Q: What does HISS give for a Si vacancy near the interface of SiO2 on Si(111) (8.0 Å into the Si from interface 1, at a site bonded to 4 Si, Fermi level at the VBM of Si, against Si) (remark: one site in one model; a nearby site is lower; a lower state of another sort isn't counted; not checked against measurements)?
A: The E^f (q = -1) is 5.69 eV.

Task: estimate the HSE06 hybrid DFT result for the chlorine–scandium complex (ClO–ScZr) in m-ZrO2 (charge +1, spin 1/2, on the O site with 3 Zr at a mean 2.09 Å, about C1 symmetry, nucleus: Zr with 6 O at 2.03 to 2.28 Å and 1 Cl at 2.54 Å, 4.92 Å from the atom with the most spin) (remark: this charge is never the stable one; the isotropic part lacks core polarization).
Answer: axial hyperfine parameter b of ⁹¹Zr (defined by A∥ = a + 2b) -3.21 MHz

Q: What does HSE06 hybrid DFT give for titanium-site cobalt (CoTi) in anatase TiO2 (space group I4_1/amd) (net spin 2 μB at charge +1 and 1 μB at charge 0) (remark: the same atoms are lower as another defect; the host itself traps this carrier about as well)?
A: The transition level ε(+/0) measured from the VBM is 0.86 eV and the transition level ε(+/0) measured down from the CBM is 2.81 eV.

Task: estimate the r2SCAN meta-GGA result for a free-standing 1.1 nm thick (100) film of AuAl2 (space group Fm-3m) (7 atomic layers, both faces Al-terminated).
Answer: relaxed d_1,2 (top layer = 1) 1.472 Å, relaxed d_2,3 (top layer = 1) 1.489 Å and relaxed d_3,4 (top layer = 1) 1.530 Å

Q: What does rev-vdW-DF2 give for the elementary step Mo(HCl)(NH2)Cl4* → Mo(NH2)Cl4* + HCl* on the Mo/N termination of β-Mo2N(001) (remark: this method puts whole depositions too far uphill)?
A: The reaction energy for separately adsorbed reactants and products is -2.41 eV.

Q: What does optB88-vdW on rev-vdW-DF2 geometries give for an ordered monolayer of the carboxylic acid C12H25NO2 (R-COOH → RCOO* + H*, R = 11-aminoundecyl, H* on a surface anion) on bare w-ZnO(10-10) (4.47 molecules per nm², 3 per cell) (remark: this kind of calculation missed its lab check; such changes were mostly too negative)?
A: The ΔΦ (vacuum level shift, no band bending) is -1.07 eV.

Task: estimate the r2SCAN+rVV10 result for the etch step (*O)SiF(CH3)2 + HCl(g) → *OH + SiClF(CH3)2(g) (HCl breaking the last Si-O back bond) on SiO2(101) surface in the α-cristobalite phase with a silanol number of 4.9 OH/nm² (single silanols) (1.63 nm² cell) (remark: so low a frequency is only rough).
Answer: TS imaginary frequency (lower bound) 44 cm-1

Q: What does r2SCAN+rVV10//rev-vdW-DF2 give for the reaction Al(CH3)3Br* + ZrBr3* → Al(CH3)2Br* + Zr(CH3)Br3* on D0₂₃-structured ZrAl3(110) with Al termination (remark: this method puts whole depositions too far uphill)?
A: The reaction energy for separately adsorbed reactants and products is -1.34 eV.